DFT results

intermetallic Ag12CuIn3 in P4/mmm by PBEsol (remark: doubtful) → density of states within about 0.4 eV of the Fermi level 0.299 states/eV per atom
ordered In0.2Ga0.4Al0.4Sb(010) surface in Cm, d_slab = 4.4 Å by HSE06 → electron affinity 3.58 eV
Cs2Li2HfSe4 in C222, neutral Li-on-Hf antisite, 36-atom cell by DD-RSH-CAM (remark: doubtful) → calculated widest gap near the Fermi level 2.055 eV, calculated gap between filled and empty levels 2.055 eV
CdIn2SnAs4 in I-42m by PET-OMat-S (machine-learned potential) → bulk modulus 46 GPa